First-principles data

In2CuGa3O6 (space group C2/m), +3% biaxial strain in the (001) plane / MACE-MPA-0 (machine-learned potential) (remark: without LO-TO splitting) / highest phonon wavenumber at q = 0 (without LO–TO splitting) 558 cm^-1
BiCsSeTe (space group R3m) / r²SCAN / volume per atom 37.8 A^3/atom
antiperovskite InNTi₃ / GGA-PBEsol / N(E) within ~0.4 eV of E_F 1.101 states/eV per atom
BaMnOP₂Ti (space group Pmmm) / r²SCAN / net spin moment 0.58 μ_B/atom
KBa2SbO5 (space group Immm), on the lattice of KBa2BiO5 / GAM / computed minimum vertical band gap 2.189 eV
Pt₂SrZn₂Zr (space group P3̄m1) / GGA-PBEsol / frequency of the lowest Γ-point optical mode (negative values denote imaginary frequencies) 65.91 cm^-1 / ab-plane electron-phonon resistivity at 300 K 27.86 μΩ cm / phonon-limited electrical resistivity ρ_c at 300 K 112.3 μΩ cm / electron-phonon interaction constant lambda 0.662 / electronic mean free path ℓ at 300 K 3.674 nm
Co₃Si₂Zr (space group P6/mmm) / HISS / N(E) within ~0.2 eV of E_F 0.262 states/eV per atom
NaLaHfSnO6 (space group R3) / GGA-PBEsol / mass per unit volume 7.087 g/cm3 / mean NN distance 2.115 Å / unit-cell parameter a 5.688 Å / average distance d_avg from Sn to the 6 nearest atoms 2.061 Å / average distance d_avg from Hf to the 6 nearest atoms 2.069 Å
Al₂As₃In₃P₂ (space group R3m) / MACE-MPA-0 (machine-learned potential) / G_Hill 26.77 GPa / Young's modulus (Voigt–Reuss–Hill average) 70.87 GPa / C11 112.2 GPa / C12 49.73 GPa / C13 39.35 GPa / C33 121.9 GPa
IrNiPdTa (space group I4̄m2) / r²SCAN / volume per atom 14.2 A^3/atom
Mn6SSe2Te3 (space group Pm) / r²SCAN (remark: not the ground state; without LO-TO splitting) / highest phonon wavenumber at q = 0 (without LO–TO splitting) 275 cm^-1
Ag₂InLaO₄ (space group P3̄m1) / r²SCAN+D3(BJ)-ATM / electron effective mass 0.39 mₑ
PrMn2Si2 (space group I4/mmm) / PBEsol+SOC / net spin moment 1.00 μ_B/atom
Mo₂PtTi (space group Ama2) / GGA-PBEsol (remark: doubtful) / electron-phonon interaction constant lambda 1.107 / electronic mean free path ℓ at 300 K 1.200 nm
IO₆PbSc (space group P312) / MACE-MPA-0 (machine-learned potential) / E_form -1.65 eV atom⁻¹
Ba₂CrNbS₆ (space group Fm3̄m) / HSE (remark: not the ground state) / maximum site-projected spin moment 2.846 μB
MoNb₂TaV₂ (space group Cmmm) / MACE-MPA-0 (machine-learned potential) / volume per atom 16.3 A^3/atom
Sc5RuAl4 (space group P4/mmm) / GGA-PBEsol / C33 103.2 GPa / C44 87.85 GPa / VRH Poisson's ratio 0.262 / longitudinal sound velocity v_l (polycrystalline) 6.418 km s⁻¹ / transverse sound velocity v_t of the polycrystalline aggregate 3.646 km s⁻¹ / Debye temperature derived from elastic moduli 459.2 K
Mg2Al3In3 (space group C222) / HSE / volume per atom 21.1 A^3/atom
In₂Sb₂Se₃Te₃ (space group Pm) / r²SCAN+D3(BJ) (remark: doubtful) / electron effective mass 0.22 mₑ
stannite copper cadmium tin selenide (space group I4̄2m), -3.6% biaxial strain in the (100) plane, other dimensions held / CHGNet 0.3.0 (machine-learned potential) / frequency of the lowest Γ-point optical mode (negative values denote imaginary frequencies) 18.37 cm^-1
N₆Zn (space group C2) / PET-MAD-S 1.6 (machine-learned potential) / G_Hill 8.04 GPa / Young's modulus (Voigt–Reuss–Hill average) 21.08 GPa / VRH Poisson's ratio 0.310 / longitudinal sound velocity v_l (polycrystalline) 3.447 km s⁻¹ / transverse sound velocity v_t of the polycrystalline aggregate 1.807 km s⁻¹ / Debye temperature derived from elastic moduli 247.4 K
Ga5P3As2 (space group I-4m2) / r²SCAN / E_form -0.49 eV atom⁻¹
Ti4MgC2P (space group P-6m2) / HSE / volume per atom 13.9 A^3/atom